Computed values

We ran DFT-r2SCAN on a Zr-on-Hf substitution neighboring Li at an interstitial site in monoclinic HfO₂ (charge +1, atom: Li with 5 O at 1.81 to 2.17 Å and 3 Hf at 2.43 to 2.84 Å, part of the defect) and found that its net Bader charge on Li in the ground state is 0.83 e.
We ran DFT-r2SCAN on vacancy-mediated migration of Li in N₃Nb₄ [No. 139] (Nb-site substitutional–vacancy pair, vacancy also on the Nb site) and found that its QB(Li, TS) from Bader charge analysis is 0.88 e, its local magnetic moment on Li in the transition state is 0 μB, its relaxation volume ΔV_rel at the transition state is -4.3 Å3, its shortest Li-N interatomic distance at the saddle point is 2.08 Å and its shortest Li-Nb interatomic distance at the saddle point is 2.68 Å.